| compound | symmetry | system | theory | remark | result |
|---|---|---|---|---|---|
| Pt-Ag-Cu compound Pt2AgCu | Fm-3m, No. 225 | - | PBEsol | - | lattice constant a 6.155 Å; density 16.00 g/cm³; mean distance to the nearest neighbour 2.665 Å |
| tantalum vanadium carbide TaVC2 | P-6m2, No. 187 | uniaxial [0001] strain of +2% | PBE | - | lattice constant a 3.020 Å; lattice constant c 5.167 Å; density 10.41 g/cm³; mean distance to the nearest neighbour 2.144 Å; shortest distance from Ta to its first shell of neighbours 2.225 Å; longest distance from Ta to its first shell of neighbours 2.225 Å |
| In7P5As2 | R3m, No. 160 | uniaxial [0001] strain of -2.4% | PBEsol | - | lattice constant a 4.224 Å; lattice constant c 70.28 Å; density 5.084 g/cm³; mean distance to the nearest neighbour 2.542 Å; shortest distance from P to its first shell of neighbours 2.521 Å; longest distance from P to its first shell of neighbours 2.557 Å |
| molybdenum nickel boride MoNiB | Pnma, No. 62 | - | PBE | - | lattice constant a 5.735 Å; lattice constant b 3.263 Å; lattice constant c 6.633 Å |
| SnSi5C6 | P3m1, No. 156 | uniaxial [0001] strain of +1.6% | PBE | - | lattice constant a 3.173 Å; lattice constant c 15.92 Å; density 3.963 g/cm³; mean distance to the nearest neighbour 1.924 Å; shortest distance from C to its first shell of neighbours 1.867 Å; longest distance from C to its first shell of neighbours 2.069 Å |
| yttrium gallium nitride Y3GaN4 | P3m1, No. 156 | pressurized to 8 GPa | PBE | - | lattice constant a 3.815 Å; lattice constant c 9.719 Å; density 5.320 g/cm³; mean distance to the nearest neighbour 2.164 Å |
| FeNiB | Amm2 | +1% uniaxial strain along [001] | PBE | - | lattice constant a 4.208 Å; lattice constant b 7.082 Å; lattice constant c 7.198 Å; density 7.764 g/cm³; mean distance to the nearest neighbour 2.131 Å; shortest distance from Fe to its first shell of neighbours 2.149 Å |
| lanthanum yttrium aluminum oxide LaYAl2O6 | I-42m, No. 121 | biaxial ε∥ = -2%, (001) plane | PBE | - | lattice constant a 5.219 Å; lattice constant c 7.734 Å; density 5.955 g/cm³; mean distance to the nearest neighbour 2.004 Å; shortest distance from O to its first shell of neighbours 1.889 Å; longest distance from O to its first shell of neighbours 1.933 Å |
| CdZn2S3 | Imm2 | +1% biaxial strain in the (100) plane | PBE | - | lattice constant a 3.912 Å; lattice constant b 12.00 Å; lattice constant c 5.685 Å; density 4.222 g/cm³; mean distance to the nearest neighbour 2.403 Å; shortest distance from S to its first shell of neighbours 2.370 Å |
| manganese rhodium nitride Mn3RhN | Pm-3m, No. 221 | - | PBEsol | doubtful | lattice constant a 3.706 Å; density 9.192 g/cm³; mean distance to the nearest neighbour 2.006 Å; shortest distance from Mn to its first shell of neighbours 1.853 Å; longest distance from Mn to its first shell of neighbours 1.853 Å |
| SnGe3 | P3m1 | +1.2% uniaxial strain along [0001] | PBEsol | - | lattice constant a 4.160 Å; lattice constant c 13.83 Å; density 5.393 g/cm³; mean distance to the nearest neighbour 2.534 Å; shortest distance from Ge to its first shell of neighbours 2.482 Å; longest distance from Ge to its first shell of neighbours 2.680 Å |
| InGaAsSb | P3m1 | -0.5% biaxial strain in the (0001) plane | PBE | - | lattice constant a 4.349 Å; lattice constant c 7.281 Å; density 5.308 g/cm³; mean distance to the nearest neighbour 2.650 Å; shortest distance from Sb to its first shell of neighbours 2.698 Å; longest distance from Sb to its first shell of neighbours 2.775 Å |